DFT results

| Formula | Functional | Remark | Closest Ru separation at the energetically most favourable adsorption site [Å] | Vertical distance above the outermost atom of the clean surface, at the minimum-energy site [Å] | Atoms-in-molecules (AIM) charge at the lowest-energy site [e] | Magnitude of the adatom's Hirshfeld magnetic moment (spin only) at the lowest-energy site [μ_B] |
|---|---|---|---|---|---|---|
| single W adatom on the Ru(0001) surface alloy with 25 at.% Sn in the outermost layer | PBEsol | the added element's arrangement is assumed | 2.32 | 1.15 | 0.43 | 0.00 |